First-principles data

1. ScWF$_{6}$ (scandium tungsten fluoride) in Fm$\bar{3}$m, #225: PET-MAD-S 1.6 (machine-learned potential) Hill-averaged shear modulus G$_{H}$ 37.06 GPa, VRH Young's modulus 99.81 GPa, C$_{11}$ 288.7 GPa, C$_{12}$ 18.35 GPa, C$_{44}$ 9.14 GPa, polycrystalline Poisson's ratio ν (Hill average) 0.347
2. Co-Pt-Pd compound Co$_{2}$PtPd in P4/mmm, #123, uniaxial strain ε = +0.5% along [001]: PBEsol strain averaged over the two transverse directions -0.160 %
3. Li$_{4}$HF$_{3}$ in Pm$\bar{3}$m, #221, uniaxial strain ε = +1.5% along [111]: HSE06 calculated band gap 8.55 eV
4. Ba3SrTaNbO9 in P3m1, +1% biaxial strain in the (0001) plane: r²SCAN calculated band gap 3.53 eV
5. YPd2Al3 in No. 191, in the unit cell of UPd2Al3: HSE06 electronic density of states near the Fermi level (within about 0.2 eV) 0.369 states/eV per atom
6. Fe$_{3}$AlGe$_{2}$ (iron aluminum germanide) in P6/mmm, #191, antiferromagnetic order between adjacent (0001) planes: r²SCAN net spin moment 0.00 μB/atom
7. NiCdRbCsF$_{6}$ in F$\bar{4}$3m, #216, ISPIN = 1: PBEsol V/N 15.4 Å³ per atom
8. NiCoGeSi in Pm, #6, +1% biaxial (001) strain at constant perpendicular cell length: LDA calculated band gap 0.00 eV
9. Lu-Cu-Zn-Ag compound Lu$_{6}$Cu$_{2}$ZnAg$_{3}$ in I4mm, #107: r²SCAN V/N 20.9 Å³ per atom
10. Na$_{2}$CsOCl in P4/mbm, #127: PBEsol V/N 25.3 Å³ per atom
11. In$_{2}$ZrF$_{6}$ (indium zirconium fluoride) in P$\bar{3}$1m, #162, at 3 GPa: r²SCAN+rVV10 lattice parameter a 6.588 Å, lattice parameter c 4.041 Å, ρ 4.755 g/cm3, average nearest-neighbor distance 2.164 Å, average first-shell bond length around the F site 2.022 Å
12. Ge$_{2}$S$_{3}$Te, free-standing 2D crystal, under an in-plane biaxial strain of +0.8%: HSE06 calculated band gap 0.00 eV